DFT results

- pre-reaction complex of the gas-phase ligand exchange VOCl3 + AlH3 → VH(O)Cl2 + AlH2Cl, total electron spin 0: ωB97X-D3(BJ) Al–Cl separation for the bond created by the reaction 3.57 Å, Mayer bond order (MBO) of the Al–Cl bond created during the reaction 0.00
- fluorinated α-Al2O3(0001), θ(F) = 10.2 nm⁻², ligand transfer F* + Hacac → acac* + HF, which hands acac to a top Al atom (originally bonded to 2 O and 2 F), in-plane supercell area: 1.37 nm2: RPBE//r²SCAN+rVV10 (remark: r2SCAN+rVV10 missed its lab check on barriers; the starting site has a lower form) activation energy from the adsorbed state 0.87 eV, transition-state energy relative to the separated reactants 0.37 eV, reverse activation barrier relative to the adsorbed products 0.86 eV
- the reaction Ni(NO)* → Ni* + NO* on Ni(111): harmonic transition-state theory on optB88-vdW//rev-vdW-DF2 (remark: the same calculation in rev-vdW-DF2 missed its lab check on barriers; a ligand is bound by another atom than usual) log10 k_fwd (s⁻¹) at 200 °C 11.0, log10 k_fwd (s⁻¹) at 300 °C 11.3, log10 k_fwd (s⁻¹) at 400 °C 11.6
- reaction Al(CH3CH(CH2)CH3)* → Al* + CH3CH(CH2)CH3* on Al/Rh-terminated RhAl(110): RPBE//rev-vdW-DF2 (remark: this method puts whole depositions too far uphill) reaction energy for separately adsorbed reactants and products 1.30 eV
- pristine RuAl(110), surface Al atom (bonded to 6 Ru and 2 Al, and to 2 F of the adsorbate; 0.2 Å above the adsorbate-free surface's top heavy atom) beside reacted SF6 (split into F3S (on Ru), 2 × F (on Al and Ru) and F (on Al)), θ = 1.00 nm⁻²: RPBE ΔSCF on r²SCAN+rVV10 geometries (remark: its lab check passed, but had no case like this; its calibration, in a metal, may not carry over; other products may be lower) binding energy Eb of the aluminum 2p3/2 level with respect to the Fermi energy after calibration to one experimental line 73.06 eV
- reaction Al(EtCp)Cl* → AlCl* + (EtCp)* on Al/Ir-terminated IrAl(110): harmonic transition-state theory on r²SCAN+rVV10//rev-vdW-DF2 (remark: the same calculation in rev-vdW-DF2 missed its lab check on barriers) log10 k_fwd (s⁻¹) at 200 °C 9.2, log10 k_fwd (s⁻¹) at 300 °C 9.9, log10 k_fwd (s⁻¹) at 400 °C 10.4, log10 of the site-normalized backward rate constant in s⁻¹ at unit coverages, 300 °C 10.9
- self-trapped holes (a peroxide at charge +2) in amorphous In-Ga oxide (In:Ga = 1:5), on atoms within a few Å of an O site at the top of the valence band, originally bonded to Ga at 1.82 Å, Ga at 2.07 Å, In at 2.08 Å: DD-PBE0 (remark: a learned potential made the glass; not checked against measurements, and a related check on crystals missed; a single hole may be bound too weakly; one site in one model; a lower form of another sort isn't counted) effective electron correlation energy (U) -0.24 eV
- O_i in a-Ga-Zn-O (Ga:Zn = 1:2), charge state q = -1, O with Zn neighbors at 1.96 Å, 1.98 Å and 2.06 Å: DFT-r2SCAN (remark: a learned potential made the glass) Bader charge on that O atom -0.88 e
- O_i in a-In-Zn-O (In:Zn = 2:1), at a site where it rests at charge 0 as a peroxide ion, with O bonded to In at 2.21 Å, In at 2.27 Å, In at 2.27 Å, and O bonded to In at 2.09 Å, In at 2.36 Å, In at 2.64 Å: HISS (remark: a learned potential made the glass; not checked against measurements, and a related check on crystals missed; a single hole may be bound too weakly; one site in one model) effective electron correlation energy (U) -1.04 eV
- amorphous Si3N4 with 4.3 NH2 and 4.3 NH per nm², carrying the product of Mo(C6H6)2 → Mo(C6H6)* + C6H6, reaction Mo(C6H6)* + H2 → Mo(H2)* + C6H6 (with the co-reactant's H-H bond parted), 1.16 nm² slab cell, gas phase at 10 Pa: transition-state theory on HSE06-D3(BJ)//r²SCAN+rVV10 (remark: not checked against measurements; a higher saddle may lie on the way; a lower path may exist; a structure isn't fully relaxed; includes a rearrangement of the surface; its edge-sharing tetrahedra may be unusually reactive; its electronic state is in doubt; one patch of a glass that a learned potential made; the adsorbed molecule has a nearly broken bond; the adsorbed product is no minimum; the precursor's own reaction is doubtful; the products lie above the transition state; the saddle may be that of another motion; the slab has a lower form; with estimated vibrations) log10 of the site-normalized net reaction rate in s⁻¹ at 150 °C, with competing channels neglected -21.8, log10 of the site-normalized net reaction rate in s⁻¹ at 250 °C, with competing channels neglected -17.1, log10 of the site-normalized net reaction rate in s⁻¹ at 350 °C, with competing channels neglected -14.0, log10 of the site-normalized net reaction rate in s⁻¹ at 450 °C, with competing channels neglected -11.8
- gaseous OsO2Cl, name: chlorodioxoosmium: ωB97M-V//ωB97X-D3(BJ) Os(5d) character of the hole left by vertical ionisation 56 %, O(2p) character of the hole left by vertical ionisation 24 %, Cl(3p) character of the hole left by vertical ionisation 19 %, √⟨r²⟩ of the orbital emptied upon vertical ionization 1.6 Å
- 2H-MoS2 (P63/mmc), Ga on Mo's site: DD-RSH-CAM (remark: a lower state may be missing; this method missed its lab check) lowest charge state that is stable -2 e
- pristine TiN(100), CF3C2H4SH adsorbed, 1.16 nm² periodic slab model: transition-state theory on rev-vdW-DF2//r²SCAN+rVV10 (remark: not checked against measurements) Arrhenius E_des for intact molecular desorption at 250 °C 0.72 eV, log10 of the rate constant for non-dissociative desorption in s⁻¹ at 150 °C 9.1, log10 of the rate constant for non-dissociative desorption in s⁻¹ at 250 °C 10.8, log10 of the rate constant for non-dissociative desorption in s⁻¹ at 350 °C 11.9, log10 of the rate constant for non-dissociative desorption in s⁻¹ at 450 °C 12.7
- isolated neutral Cd–I atom pair, classical trajectories on the repulsive branch of the lowest potential curve found, Cd impinging on stationary I, laboratory impact energy: scalar-relativistic r²SCAN (remark: not checked against measurements) nuclear stopping cross section per target atom at a projectile energy of 189 eV 520 eV Å², nuclear stopping cross section per target atom at a projectile energy of 566 eV 1020 eV Å², nuclear stopping cross section per target atom at a projectile energy of 1886 eV 1940 eV Å², nuclear stopping cross section per target atom at a projectile energy of 5657 eV 3130 eV Å²
- bare Cu(111), reaction RuO4 → RuO3* + O* at a full inhibitor layer of HCOOH (bound by HCOOH → CHO2* + ½ H2; 6.7 per nm²), 1.48 nm² cell, gas at 10 Pa: transition-state theory on r²SCAN+rVV10 (remark: not checked against measurements; a surface atom is drawn up, over an unknown barrier; an unconfirmed saddle; the inhibitors move aside, over an unknown barrier; with estimated vibrations) log10 of the attempt frequency for reaction from the adsorbed state in s⁻¹ at 250 °C 13.2, common logarithm of the forward reaction rate coefficient (per second, from the adsorbed state) at 250 °C 0.3
- monoclinic (P21/c) Hf0.5Zr0.5O2 with Al on 6.25% and Si on 3.12% of cation sites and compensating vacancies on 1.56% of O sites, cell and ions relaxed to zero stress, single Zr15Hf14Al2SiO63 SQS cell: DFT (LDA) (remark: not checked against measurements) tr(ε∞)/3 4.95
- methylated amorphous SiO2 (a model of SiOCH), with 2.8 Si-CH3 and 1.4 OH per nm², carrying the product of O-H* + Ru(C6H6)(chd) → O-Ru(C6H6)(chd·H)*, reaction Ru(C6H6)(chd·H)* + H2 → RuH(C6H6)(chd·H)* + H* (with that H on an atom that held the fragment), 1.45 nm² slab cell, gas phase at 10 Pa: transition-state theory on optB88-vdW//r²SCAN+rVV10 (remark: not checked against measurements; a lower path may exist; one patch of a glass that a learned potential made; the slab may have a lower form; with estimated vibrations) common logarithm of the forward reaction rate coefficient (per second, from the adsorbed state) at 250 °C -1.4
- a Si dangling bond (backed by three C) with added F near the interface of SiO2 on 4H-SiC(11-20), 0.8 Å into the 4H-SiC from interface 1: DFT-r2SCAN (remark: one site in one model; the site was built around H, so may be tight; a lower structure may be missing; not checked against measurements) fluorine binding energy (positive when bound, relative to the free atom) for a charge-conserving reaction at q = +1 5.51 eV, fluorine binding energy (positive when bound, relative to the free atom) for a charge-conserving reaction at q = 0 6.48 eV, Eb(F) (free-atom reference, EF = EV of 4H-SiC, positive if bound) 5.51 eV, energy cost of removing the bound F as a free atom with EF at mid-gap of 4H-SiC 6.48 eV, F binding energy relative to the gas-phase atom (positive when bound, electron chemical potential at the 4H-SiC CBM) 6.30 eV
- Ag (Fm-3m), osmium on the silver sublattice at the γus configuration for (111) slip by 1/6[11-2]: PBEsol on r²SCAN geometries (remark: not checked against measurements; this method finds another magnetic state) ΔE_seg (site adjacent to the fault plane, nearest position, negative = segregation favored) 0.117 eV, minimum segregation energy among sites near the fault, negative if attractive 0.003 eV
- isolated neutral Ti–Cu atom pair, most stable electronic state found, E = 0 for the dissociated atoms: scalar-relativistic r²SCAN (remark: not checked against measurements; r2SCAN's free Ti atom has a configuration that isn't the lowest in CCSD(T)) interaction potential at an internuclear distance of 0.8 Å 189.2 eV, interaction potential at an internuclear distance of 0.9 Å 116.0 eV, interaction potential at an internuclear distance of 1 Å 71.57 eV, interaction potential at an internuclear distance of 1.1 Å 43.80 eV, interaction potential at an internuclear distance of 1.2 Å 26.59 eV, interaction potential at an internuclear distance of 1.3 Å 16.02 eV
- the reaction Ir(cod)* → Ir(cyclo[CCH2CH2CHCHCH2CH2CH])* + H* on Ir(211), cod: 1,5-cyclooctadiene: harmonic transition-state theory on RPBE//rev-vdW-DF2 log10 k_fwd (s⁻¹) at 200 °C 11.1, log10 k_fwd (s⁻¹) at 300 °C 11.4, log10 k_fwd (s⁻¹) at 400 °C 11.6, log10 of the site-normalized backward rate constant in s⁻¹ at unit coverages, 300 °C 6.0
- gaseous Rh(CO)(NCMe), name: (acetonitrile)(carbonyl)rhodium: ωB97M-V//ωB97X-D3(BJ) (remark: not checked against measurements) AEA 0.36 eV
- Mo-terminated A15 Mo3Si(001) / 7 Cl atoms per nm² / Mo2Si-terminated A15 Mo3Si(001) junction, stacking from bottom to top, close-packed rows parallel: PBEsol + Landauer transport (remark: the same calculation in r2SCAN missed its lab check on sharp joins of pure metals; an idealized interface; may not be converged; a lower structure may exist) resistance-area product 2.23 fΩ m², electron reflection coefficient R (mean) 63.9 %, Landauer conductance divided by cross-sectional area 0.2871 ×10¹⁵ S/m²
- amorphous In-Zn oxide (In:Zn = 1:3), O atom (bonded to 1 In and 3 Zn at 1.95 to 2.08 Å), defect-free, quenched sample 3: LAK on r²SCAN geometries (remark: such values missed their lab check; a learned potential made the glass) ¹⁷O QCC (C_Q) 1.94 MHz